Calculated properties

| crystal | space group | case | lab value | theory | remark | result |
|---|---|---|---|---|---|---|
| NiNbF8 | C2/m | - | - | r²SCAN+U+rVV10 | the magnetic order is undecided | maximum magnetic moment on an individual atom 1.01 Bohr magnetons; saturation magnetic polarisation Js 0.00 T; energy advantage of parallel spin alignment over the best alternative arrangement 0.0 meV per magnetic atom |
| BaCa2MnPHF4 | R-3m | - | - | r2SCAN | - | formation energy from the elements -2.81 eV per atom |
| VCrAl | P-3m1 | (0001) surface | - | r2SCAN | - | γ_surf 2.21 J/m² |
| TiCr2In | P42/mmc | - | - | r2SCAN | - | formation energy from the elements 0.05 eV per atom |
| CaY2O4 | Fd-3m | (311) face | - | r2SCAN | - | γ_surf 1.37 J/m² |
| YFeSc2O6 | Pna21 | - | - | r²SCAN+U | - | formation energy from the elements -3.36 eV per atom |
| Co4Mn4Al3SiP4N16 | P-4 | - | - | r2SCAN | - | total magnetic moment per atom 0.28 Bohr magnetons per atom |
| Li2GeIrO6 | R3 | - | - | r2SCAN | the magnetic order is undecided | total magnetic moment per atom 0.00 Bohr magnetons per atom |
| Sc2SbS5 | P-1 | - | - | r²SCAN+rVV10 | - | formation energy from the elements -1.37 eV per atom |
| Ti2MnCuAl4 | P4/mmm | - | - | PBEsol | - | bulk modulus B0 116 GPa |
| LaSc3O6 | Ia-3 | - | - | r2SCAN | - | formation energy from the elements -3.71 eV per atom |
| Ir2CoGa | Fm-3m | - | - | r2SCAN | - | formation energy from the elements -0.19 eV per atom |
| NaNiO2 | Pna21 | - | NaNiO2 (monoclinic low-temperature form, C2/m): density = 4.72 g/cm³ | r²SCAN+U | - | calculated density 3.63 g/cm^3; E_compound − E_competing phases 164 meV per atom |
| NaCl-type LaSb | - | - | bulk modulus = 71.5 GPa | r2SCAN | - | bulk modulus B0 55 GPa |
| SrF2 | P-62m | (21-30) face | SrF2 (fluorite, Fm-3m): surface energy = 0.26 J/m² (controlled cleavage) | r2SCAN | - | γ_surf 0.74 J/m² |
| BaRuBe12 | Fm-3c | - | - | r2SCAN | - | average volume per atom 11.7 Å³ per atom |
| defect chalcopyrite ZnGa2Se4 | - | - | band gap = 2.2 eV (defect chalcopyrite, 298 K, approximate), density = 5.21 g/cm³ (defect chalcopyrite, structure type marked uncertain) | HSE06 | - | calculated direct gap Eg^dir 2.49 eV; calculated density 5.04 g/cm^3; E_compound − E_competing phases -26 meV per atom |
| TaW2N5 | P21/c | - | - | r2SCAN | - | calculated bandgap energy 1.03 eV |
| simple hexagonal Sn | - | - | Sn (grey, Fd-3m): formation enthalpy = -2.1 kJ/mol (relative to white Sn) | r²SCAN+rVV10 | - | formation energy from the elements 0.08 eV per atom |
| Ca3Zn2O5 | Cmc21 | - | - | r2SCAN | - | total magnetic moment per atom 0.00 Bohr magnetons per atom |
| NbVMn4 | F-43m | (211) face, spin polarization neglected | - | PBEsol | - | γ_surf 3.46 J/m² |
| Sr7Tc9O27 | P-31m | double counting: following, bands: pbesol, kelvin: 600 | - | PBEsol+DMFT at 600 K | - | relative DMFT spectral weight of the magnetic ions at the poorer gap edge (taken as 0 for no gap or a gap set by a wide band) 0.00 % |
| MnSiO3 clinopyroxene | - | - | - | r²SCAN+U | - | altermagnetic (AM) stabilisation energy ΔE = min(E_non-AM) − min(EAM) -0.7 meV per magnetic atom |
| Li2MgFeO4 | P2/c | - | - | r²SCAN+U | - | G-modulus 89 GPa; Young's modulus 215 GPa |
| V3Mn2Si3 | P63/mcm | element: N | - | r2SCAN | - | average binding energy of interstitial N 2.44 eV; relative volume change on filling with nitrogen 2.8 %; ΔE vs. competing phases (N-filled host) 11 meV per atom; unsigned volume change on nitrogen uptake, per atom taken up 2.8 Å3 |
| NiPd3Si4 | P21/m | - | - | r2SCAN | - | formation energy from the elements -0.48 eV per atom |
| Sc6Ni8Ru8Si7 | Fm-3m | (111) face, spin polarization neglected | - | r2SCAN | - | γ_surf 2.06 J/m² |
| AgCo3Ru4O12 | Im-3 | - | - | r2SCAN | - | formation energy from the elements -1.08 eV per atom |
| Cs2KScF6 | Fm-3m | (111) face | - | r2SCAN | - | γ_surf 0.37 J/m² |
| WC-type MoN | - | - | - | r²SCAN+DMFT at 600 K | - | relative DMFT spectral weight of the magnetic ions at the poorer gap edge (taken as 0 for no gap or a gap set by a wide band) 0.00 % |
| clinopyroxene SrMnGe2O6 | - | - | - | r²SCAN+U | - | maximum magnetic moment on an individual atom 4.25 Bohr magnetons; saturation magnetic polarisation Js 0.00 T; energy advantage of parallel spin alignment over the best alternative arrangement -5 meV per magnetic atom |
| NiMnPtO5 | P-1 | - | - | r²SCAN+U | - | calculated bandgap energy 1.02 eV |